## Sr4CuZnW2O12 (P4/m)
r²SCAN and HSE06 results
high-frequency dielectric constant: 4.28
ε_ion: 23.4
optical refractive index: 2.07
refractive index anisotropy (Δn): 0.042
below-bandgap Fresnel reflectance: 0.121
electronic polarisability: 31.0 Å³ per formula unit